Simulation summary

Formula	Case	Method	Remark	Fermi level above the amorphous In3GaZn2O8 VBM at which charge states +3 and +2 have equal formation energy [eV]	Fermi level above the amorphous In3GaZn2O8 VBM at which charge states +2 and +1 have equal formation energy [eV]
nitrogen on the oxygen site with added hydrogen near the interface of a-HfO2 on a-In3GaZn2O8	depth in a-In3GaZn2O8 = 0.5 Å, relative to interface 1	hybrid DFT (HSE06)	one site in one model; a metastable level; the passivant doesn't stay bonded at the defect; includes a wider rearrangement of the stack; this method missed its lab check	1.25	1.23